First-principles data

| Formula | Functional | Remark | Segregation energy from its most stable site in bulk Ru (negative if bound) [eV] |
|---|---|---|---|
| H diffusion along the (11-22)[1-100] symmetric tilt grain boundary in hcp Ru | r2SCAN meta-GGA | this method missed its lab check | -0.10 |